DFT results

Q: What does DFT-r2SCAN give for Ba2AgIn3Al4 intermetallic in P-4m2?
A: The L* is 81, the a* coordinate in CIELAB color space is 1, the b* (CIELAB color) is -1 and the CIELAB chroma C* is 2.

Q: What does DFT-r2SCAN give for Zr3Zn4In2 intermetallic in C2/m?
A: The L* is 74, the a* coordinate in CIELAB color space is 2, the b* (CIELAB color) is 6 and the CIELAB chroma C* is 6.

Task: estimate the DFT-r2SCAN result for Y2Rh3PdIn2 intermetallic in P3m1.
Answer: L* 80, a* coordinate in CIELAB color space -1, b* (CIELAB color) 4 and CIELAB chroma C* 4

Task: estimate the DFT-r2SCAN result for CsCmO3 in Pm-3m.
Answer: L* 68, a* coordinate in CIELAB color space 6, b* (CIELAB color) 55 and CIELAB chroma C* 55

Q: What does r2SCAN+rVV10 give for the calcium zirconium antimonide CaZrSb2 in R3m?
A: The L* is 65, the a* coordinate in CIELAB color space is 0.00, the b* (CIELAB color) is -7 and the CIELAB chroma C* is 7.

Task: estimate the DFT-r2SCAN result for fcc Th.
Answer: L* 89, a* coordinate in CIELAB color space -1, b* (CIELAB color) -4 and CIELAB chroma C* 5

Q: What does DFT-r2SCAN give for MoPd6Cu in P4/mmm?
A: The L* is 86, the a* coordinate in CIELAB color space is 1, the b* (CIELAB color) is 0.00 and the CIELAB chroma C* is 1.

Task: estimate the DFT-r2SCAN result for the scandium platinum arsenide Sc6PtAs2 in P-62m.
Answer: L* 70, a* coordinate in CIELAB color space 9, b* (CIELAB color) 8 and CIELAB chroma C* 12

Q: What does DFT-r2SCAN give for Ru5ZnAl6 intermetallic in Immm?
A: The L* is 76, the a* coordinate in CIELAB color space is -1, the b* (CIELAB color) is 6 and the CIELAB chroma C* is 6.

Task: estimate the DFT-r2SCAN result for the platinum silver boride PtAgB in R-3m.
Answer: L* 80, a* coordinate in CIELAB color space -2, b* (CIELAB color) -3 and CIELAB chroma C* 3

Q: What does DFT-r2SCAN give for SrPt2Ga2 intermetallic in I4/mmm?
A: The L* is 83, the a* coordinate in CIELAB color space is -6, the b* (CIELAB color) is 12 and the CIELAB chroma C* is 14.

Task: estimate the DFT-r2SCAN result for Sc4Ru3Rh intermetallic in I4/mmm.
Answer: L* 70, a* coordinate in CIELAB color space -4, b* (CIELAB color) 1 and CIELAB chroma C* 4

Q: What does r2SCAN+rVV10 give for the barium silver tin arsenide BaAg2SnAs in I4mm?
A: The L* is 71, the a* coordinate in CIELAB color space is -1, the b* (CIELAB color) is -1 and the CIELAB chroma C* is 1.

Task: estimate the DFT-r2SCAN result for the erbium copper antimonide ErCuSb2 in P4/nmm.
Answer: L* 75, a* coordinate in CIELAB color space 1, b* (CIELAB color) 0.00 and CIELAB chroma C* 1

Q: What does DFT-r2SCAN give for ScRu2Al intermetallic in P4/mmm?
A: The L* is 64, the a* coordinate in CIELAB color space is 17, the b* (CIELAB color) is -6 and the CIELAB chroma C* is 18.

Q: What does DFT-r2SCAN give for MgAuIn2 intermetallic in Cmcm?
A: The L* is 89, the a* coordinate in CIELAB color space is -2, the b* (CIELAB color) is -1 and the CIELAB chroma C* is 2.

Q: What does DFT-r2SCAN give for the tantalum vanadium sulfide TaV5S2 in Immm?
A: The L* is 79, the a* coordinate in CIELAB color space is 0.00, the b* (CIELAB color) is -1 and the CIELAB chroma C* is 1.

Task: estimate the DFT-r2SCAN result for Rh3PdZn4 intermetallic in P4/mmm.
Answer: L* 78, a* coordinate in CIELAB color space 0.00, b* (CIELAB color) 1 and CIELAB chroma C* 1

Task: estimate the DFT-r2SCAN result for Ba2Cu3AlGe4 in P-4m2.
Answer: L* 71, a* coordinate in CIELAB color space 0.00, b* (CIELAB color) -4 and CIELAB chroma C* 4

Q: What does DFT-r2SCAN give for Nb6RuZn in I4/mmm?
A: The L* is 84, the a* coordinate in CIELAB color space is -4, the b* (CIELAB color) is 4 and the CIELAB chroma C* is 6.

Q: What does DFT-r2SCAN give for MgPt9In2 intermetallic in P4/mmm?
A: The L* is 86, the a* coordinate in CIELAB color space is -5, the b* (CIELAB color) is 5 and the CIELAB chroma C* is 8.

Task: estimate the DFT-r2SCAN result for the manganese cobalt silicide Mn2CoSi in Pmmm.
Answer: L* 75, a* coordinate in CIELAB color space -1, b* (CIELAB color) 0.00 and CIELAB chroma C* 1

Q: What does DFT-r2SCAN give for NaSiP in Cmcm?
A: The L* is 57, the a* coordinate in CIELAB color space is 0.00, the b* (CIELAB color) is -6 and the CIELAB chroma C* is 6.

Q: What does DFT-r2SCAN give for Na3Au2Sn4 intermetallic in C2/m?
A: The L* is 79, the a* coordinate in CIELAB color space is -3, the b* (CIELAB color) is -4 and the CIELAB chroma C* is 5.

Task: estimate the DFT-r2SCAN result for Mg2Au8Zn in Immm.
Answer: L* 90, a* coordinate in CIELAB color space 1, b* (CIELAB color) 9 and CIELAB chroma C* 9

Task: estimate the DFT-r2SCAN result for Ni3Sn intermetallic in Pmmn.
Answer: L* 80, a* coordinate in CIELAB color space -1, b* (CIELAB color) 11 and CIELAB chroma C* 11

Task: estimate the DFT-r2SCAN result for Ca3Hg2 in P4/mbm.
Answer: L* 89, a* coordinate in CIELAB color space 1, b* (CIELAB color) 1 and CIELAB chroma C* 1

Task: estimate the DFT-r2SCAN result for the lanthanum niobium germanide LaNbGe in P4/nmm.
Answer: L* 77, a* coordinate in CIELAB color space -2, b* (CIELAB color) -1 and CIELAB chroma C* 2

Q: What does DFT-r2SCAN give for HfRh2Ir intermetallic in P4/mmm?
A: The L* is 78, the a* coordinate in CIELAB color space is 13, the b* (CIELAB color) is 4 and the CIELAB chroma C* is 14.

Q: What does DFT-r2SCAN give for Ta2IrPd6 in C2/m?
A: The L* is 79, the a* coordinate in CIELAB color space is 1, the b* (CIELAB color) is 0.00 and the CIELAB chroma C* is 1.

Q: What does DFT-r2SCAN give for SrPt3Sn2 intermetallic in P6/mmm?
A: The L* is 77, the a* coordinate in CIELAB color space is 6, the b* (CIELAB color) is 8 and the CIELAB chroma C* is 10.

Q: What does DFT-r2SCAN give for PuPt5 in F-43m?
A: The L* is 82, the a* coordinate in CIELAB color space is -1, the b* (CIELAB color) is 2 and the CIELAB chroma C* is 2.